H3O⁺-assisted hydrolysis of AlCl2(H2O)–OAl(OH)2(H2O) (a cluster mimicking Al2O3) at the Al–O bond in water, 3 extra explicit H2O, [etchant] = 1 M, hydrolysis pathway by LC-ωPBE-D3(BJ)/SMD//B3LYP-D4 (remark: this method missed its lab check; the change with temperature is unreliable; the metal has fewer neighbors than in many solids, so may react far more easily than its film; the metal may hold too few waters; ωB97M-V's barriers on metals are below measured ones; forms with a further bridge, which can be much lower, were left out) → log₁₀(k_TST/s⁻¹) per bond (80 °C, [etchant] = 1 M) 8.3, log₁₀(k_TST/s⁻¹) per bond (160 °C, [etchant] = 1 M) 9.3